{"compound": "trigonal VMoWSi3C6", "space_group": "P3m1", "system": "superlattice with 2/2 periodicity", "method": "SCAN", "density of states within about 0.4 eV of the Fermi level [states/eV per atom]": 0.402}